When Si-terminated B20 CoSi(110) with a flat, clean surface (cleaved so that the top layer lies 0.39 Å above the next layer, (Si), 1×1 cell) is calculated with DFT (r2SCAN) (remark: not checked against measurements; leaves out conduction by topological surface states), the fraction of electrons reflected into another band is 0.37.
We ran RPBE//rev-vdW-DF2 on Rh(CH2CHCHCH)Cp adsorbed on Rh(111) (remark: the same calculation in rev-vdW-DF2 missed its lab check) and found that its formation energy (against Rh(s), CH4(g) and H2(g)) is 10.87 eV.
When a hole-induced peroxide defect (self-trapped holes, net charge +2) in amorphous In-Ga-Zn oxide of atomic ratio In:Ga:Zn = 5:1:3 (average over sites at the VBM) is calculated with DD-PBE0 (remark: a learned potential made the glass; not checked against measurements, and a related check on crystals missed), the transition level below conduction band (+2/0) is 1.59 eV and the transition level above valence band (+2/0) is 1.25 eV.
We ran TASK on O interstitial near the amorphous HfO2/amorphous InGaZnO4 interface (layer: amorphous HfO2, distance from interface 1: 3.9 Å, bonded atoms: 3 Hf + 1 O (charge +2), 3 Hf (charge -2)) (remark: one site in one model; a metastable level in HSE06; includes a wider rearrangement of the stack; the defect moves or rebonds away from this site; not converged with the cell's size; its depth differs with its charge; the same calculation in HSE06 missed its lab check) and found that its transition level above valence band of amorphous InGaZnO4 (-1/-2) is 1.10 eV.
We ran r2SCAN+rVV10 on a shorted capacitor of wurtzite Al0.67Sc0.33N (0001) between Al(111) electrodes (8 cation planes thick, ordered alloy with zigzag chains of the rarer cation, fcc Al strained to fit the film, abrupt single-domain model, with 1 N removed and 1 O added for each outermost cation at its top interface, polarized toward the top interface, planes counted from the interface that the polarization points away from) (remark: not checked against measurements; an electrode reconstructed) and found that its out-of-plane polar cation-anion offset in cation plane 1 is 0.44 Å, its out-of-plane polar cation-anion offset in cation plane 2 is 0.46 Å, its out-of-plane polar cation-anion offset in cation plane 3 is 0.46 Å, its out-of-plane polar cation-anion offset in cation plane 4 is 0.46 Å, its out-of-plane polar cation-anion offset in cation plane 5 is 0.46 Å and its out-of-plane polar cation-anion offset in cation plane 6 is 0.46 Å.
We ran transition-state theory on rev-vdW-DF2//r2SCAN+rVV10 on the reaction B2H6 → B2H5* + H* on Si0.5Ge0.5(100)-(2×1), with one Cl on each dimer atom (1.22 nm² cell, gas at 10 Pa) (remark: this method missed its lab check on sticking probabilities; a lower path may exist; one random arrangement of the alloy; with estimated vibrations) and found that its log10 of the rate constant of the reaction from the adsorbed state in s⁻¹ (250 °C) is -6.0.
We ran DFT (PBEsol) on SrHfO3 (perovskite, 8 f.u.) with 1 Mg-for-Hf and 2 Nb-for-Hf substitutions (lowest arrangement found, stress-free, space group P-1, pseudocubic axes a ≤ b ≤ c, single domain at 0 K and fixed strain) (remark: the same calculation in r2SCAN+rVV10 missed its lab check) and found that its mean static permittivity is 38.3, its static permittivity along a is 40.6, its static permittivity along b is 38.6 and its static permittivity along c is 35.7.
When an O atom (neighbours Ga at 1.82 Å (which has 4 O), Ga at 1.87 Å (3 O), In at 2.24 Å (6 O); 3.09 Å from the defect) at an O vacancy (charge +1; the missing O was bonded to 2 Ga and 1 Zn; nearest metals Zn at 1.8 Å, Ga at 1.8 Å, Ga at 2.8 Å, Ga at 3.7 Å and In at 3.9 Å) in underdense amorphous InGaZnO4 of density 5.24 g/cm³ is calculated with HSE06 on r2SCAN geometries (remark: a learned potential made the glass; this form is never the stable one in HSE06), the net s spin on the atom (in its PAW sphere) is 0.006 electrons and the net p spin on the atom (in its PAW sphere) is 0.054 electrons.
When SiH3(NEt2) adsorbed on bare Ir(111) (coverage 0.98 per nm², reacted: split into SiC4H10N (on Ir) and 3 × H (on Ir), 3 Si-H bonds opened) is calculated with rev-vdW-DF2 (remark: the same calculation in r2SCAN+rVV10 missed its lab check), the reactive adsorption energy from the gas (negative if exothermic) is -3.76 eV.
We ran DFT (r2SCAN) on the bcc Mo(110) / 7 atomic planes of N-terminated rock-salt TaN(111) / bcc Mo(110) junction (listed from the bottom up, matched at 6:5:6 surface cells, strained by up to 0.9%, each crystal's close-packed rows turned from the last one's by 19° then 19°) (remark: an idealized interface) and found that its net Bader charge per area of the lower Mo is 6.1 e/nm², its net Bader charge per area of the TaN is -12.3 e/nm² and its net Bader charge per area of the upper Mo is 6.3 e/nm².
When the reaction O-H* + MoO2Cl2 → O-MoO2Cl* + HCl at a full inhibitor layer of pivalic acid (bound by tBuCOOH + OH* → C5H9O2* + H2O; 2.8 per nm²), less one molecule per cell, on amorphous SiO2 with 4.1 OH per 100 Å² of surface (at a gas pressure of 10 Pa, in a 1.45 nm² simulation cell) is calculated with transition-state theory on HSE06-D3(BJ)//r2SCAN+rVV10 (remark: not checked against measurements; one patch of a glass that a learned potential made; the slab has a lower form; with estimated vibrations), the log10 of the net rate per site in s⁻¹, ignoring competing reactions (250 °C) is -0.9, the log10 of the net rate per site in s⁻¹, ignoring competing reactions (400 °C) is -0.9 and the log10 of the net rate per site in s⁻¹, ignoring competing reactions (550 °C) is -0.9.
When the F–Se pair (neutral atoms, isolated) (putative electronic ground state) is calculated with scalar-relativistic r2SCAN, the highest occupied orbital energy (0.45 Å apart) is -5.04 eV, the highest occupied orbital energy (0.5 Å apart) is -4.47 eV, the highest occupied orbital energy (0.6 Å apart) is -4.49 eV, the highest occupied orbital energy (0.7 Å apart) is -4.30 eV, the highest occupied orbital energy (0.8 Å apart) is -3.84 eV and the highest occupied orbital energy (0.9 Å apart) is -3.76 eV.
We ran r2SCAN+rVV10 on an N atom (bonded to 2 C and Hf, and to Hf of the surface; N-C 1.47 to 1.48 Å, N-Hf 2.30 Å, N-surface Hf 2.45 Å) of intact adsorbed Hf(NMe2)4 on fluorinated monoclinic HfO2(-111), with 18.3 F per nm² (coverage 0.76 per nm²) (remark: the surface is metastable, as it has a lower form; a bond of the surface opens) and found that its height above the adsorbate-free surface's top heavy atom is 0.8 Å.
When orthorhombic Ca2Rh5B4 in Fmmm (r²SCAN geometry, a < b < c setting) is calculated with LAK, the ballistic conductance per area (across the (111) plane) is 0.416 ×10¹⁵ S/m².
We ran DFT (PBEsol) on off-center Co on Zr's site in ZrSi2 in Cmcm (remark: not checked against measurements) and found that its formation energy relative to that of Co's most stable site (extreme Zr-rich limit, where a native defect costs no energy) is 3.37 eV, its formation energy relative to that of Co's most stable site (extreme Si-rich limit, where a native defect costs no energy) is 0.00 eV and its formation energy relative to that of Co's most stable site (chemical potentials midway between their two extremes) is 0.63 eV.
When the gas-phase reaction MoO2(tBu-amd)2 + NH3 → MoO2(NH2)(tBu-amd) + HtBu-amd (tBu-amd: N,N'-di-tert-butylacetamidinato) is calculated with PBE0-D3(BJ), the magnitude of the transition state's imaginary frequency is 1032 cm-1, the N-H distance in the transition state (breaking bond) is 1.231 Å, the Mo-N distance in the transition state (breaking bond) is 3.225 Å, the N-H distance in the transition state (forming bond) is 1.343 Å and the Mo-N distance in the transition state (forming bond) is 2.151 Å.